Task: estimate the DFT-PBE result for KLaTi2O6 [Amm2] (+1% uniaxial strain along [001]).
Answer: energy relative to the unstrained cell 0.477 meV/atom and uniaxial stress, positive in tension 1.518 GPa

Task: estimate the GFN1-xTB (tight binding) result for ordered Sn0.25Ge0.625Si0.125 [P3m1] (+2.25% uniaxial strain along [0001], other dimensions held).
Answer: energy relative to the unstrained cell 4.960 meV/atom and uniaxial stress, positive in tension 2.650 GPa